Computed values

At the r2SCAN molecular dynamics level, one impact of a neutral 25 eV Ar atom on hydroxylated monoclinic HfO2(-111), with 2.3 terminal OH and 2.3 bridging OH per nm², after adding 3.1 HF per nm² (at normal incidence, lateral offsets 0.31 Å from Hf (2.1 Å down from the top) and 1.68 Å from O (1.6 Å down from the top), surface at 0 K) (remark: one trajectory, not a mean) shows a kinetic energy of the retained atoms at the end of the 325 fs run of 4.96 eV, an end-of-run PE gain (after 325 fs) of 5.47 eV and an energy transferred to the surrounding solid, modelled by damping, over the full 325 fs trajectory of 3.10 eV.
At the r2SCAN molecular dynamics level, one impact of a neutral 35 eV Ar atom on Cl/Cu(111) with 9.1 Cl per nm² added to the bare surface (normal-incidence trajectory aimed 0.1 Å off the centre of the widest gap between topmost atoms, 0.09 Å from Cu 0.5 Å below the top and 1.39 Å from Cu 2.5 Å below the top, slab at 0 K) (remark: the adsorbed layer starts crowded, so much of this may come from its strain's release; collision chains can meet their periodic images in this cell; one trajectory, not a mean) shows a kinetic energy of the retained atoms at the end of the 537 fs run of 4.87 eV, an end-of-run PE gain (after 537 fs) of 6.78 eV and an energy transferred to the surrounding solid, modelled by damping, over the full 537 fs trajectory of 19.88 eV.
At the r2SCAN molecular dynamics level, one impact of a neutral 25 eV Ar atom on Ge(100)-(2×1) with Cl-saturated dimers (1 Cl on each dimer Ge) (at normal incidence onto a 0 K slab, aimed 0.1 Å from the highest Ge, flight line 0.70 Å from Cl (height 2.0 Å above the top) and 0.10 Å from Ge (at the top)) (remark: one trajectory, not a mean) shows a kinetic energy of the retained atoms at the end of the 495 fs run of 6.53 eV, an end-of-run PE gain (after 495 fs) of 11.98 eV and an energy transferred to the surrounding solid, modelled by damping, over the full 495 fs trajectory of 6.00 eV.
At the r2SCAN molecular dynamics level, one impact of a neutral 50 eV Ar atom on tetragonal α-cristobalite SiO2(101) with single silanols (4.9 per square nanometre) and 2.5 added HCl per square nanometre (incident along the normal, on a line that passes 1.64 Å from O 0.3 Å below the top and 1.97 Å from H at the top, slab at 0 K) (remark: one trajectory, not a mean) shows a kinetic energy of the retained atoms at the end of the 467 fs run of 6.88 eV, an end-of-run PE gain (after 467 fs) of 16.07 eV and an energy transferred to the surrounding solid, modelled by damping, over the full 467 fs trajectory of 27.57 eV.